BaAg2InGe in Imm2 was studied in r2SCAN, where its NN Ag–Ge separation equals 2.67 Å, its NN In–Ge separation equals 2.79 Å and its NN Ba–Ge separation equals 3.50 Å.
Within r2SCAN+U+rVV10, Mn2K3Br3Cl4 in Immm, No. 71 is found to have a NN Mn–Cl separation of 2.46 Å, a NN Mn–Br separation of 2.66 Å, a NN K–Cl separation of 3.05 Å and a NN K–Br separation of 3.34 Å.
C6H4BCl3N2Se in C2/m, No. 12 was studied in r2SCAN+rVV10, where its NN C–H separation equals 1.08 Å, its NN C–N separation equals 1.34 Å, its NN B–N separation equals 1.54 Å, its NN N–Se separation equals 1.76 Å and its NN B–Cl separation equals 1.85 Å.
C10H16N2O3S4 in C2/c was studied in r2SCAN+rVV10, where its NN H–O separation equals 0.99 Å, its NN C–H separation equals 1.09 Å, its NN C–N separation equals 1.35 Å, its distance between nearest carbon atoms equals 1.36 Å and its NN C–S separation equals 1.67 Å.
Within r2SCAN, In4Rh in P4/mmm, No. 123 is found to have a NN Rh–In separation of 2.73 Å.
Within r2SCAN+U, CrAcO4 in I41/amd, No. 141 is found to have a NN Cr–O separation of 1.70 Å and a NN Ac–O separation of 2.57 Å.
C4H10I3NOPb in P212121, No. 19 was studied in r2SCAN+rVV10, where its NN N–H separation equals 1.03 Å, its NN H–C separation equals 1.09 Å, its NN C–O separation equals 1.42 Å, its NN H–I separation equals 2.78 Å and its NN Pb–I separation equals 3.16 Å.
Bi2Pb5Po2S6 in P-3m1, No. 164 was studied in r2SCAN+rVV10, where its NN Pb–S separation equals 2.97 Å, its NN Bi–S separation equals 3.01 Å and its NN Bi–Po separation equals 3.09 Å.
Within r2SCAN, Y3IrCu3 in C2/m is found to have a distance between nearest copper atoms of 2.52 Å, a NN Ir–Cu separation of 2.53 Å, a NN Y–Cu separation of 2.87 Å and a NN Y–Ir separation of 2.87 Å.
La2CaN in R3m, No. 160 was studied in r2SCAN+rVV10, where its NN La–N separation equals 2.58 Å and its distance between nearest calcium atoms equals 3.76 Å.
Within r2SCAN, WTiZr in Imma, No. 74 is found to have a distance between nearest tungsten atoms of 2.61 Å, a NN Ti–W separation of 2.70 Å and a NN Zr–W separation of 3.11 Å.
SnCaN2 in I-42d, No. 122 was studied in r2SCAN, where its NN Sn–N separation equals 2.07 Å and its NN Ca–N separation equals 2.40 Å.
Sn3Te2S2 in C2/m, No. 12 was studied in r2SCAN+rVV10, where its NN Sn–S separation equals 2.64 Å and its NN Sn–Te separation equals 3.00 Å.
Within r2SCAN+rVV10, ZnCeFrSe3 in Cmcm, No. 63 is found to have a NN Zn–Se separation of 2.43 Å, a NN Ce–Se separation of 2.95 Å and a NN Fr–Se separation of 3.69 Å.
Within r2SCAN, Y2Pt2In in Cmmm is found to have a NN Pt–In separation of 2.76 Å and a NN Y–Pt separation of 2.88 Å.
Al9Fe3Y2 in Cmcm, No. 63 was studied in r2SCAN, where its NN Fe–Al separation equals 2.49 Å and its NN Y–Al separation equals 3.01 Å.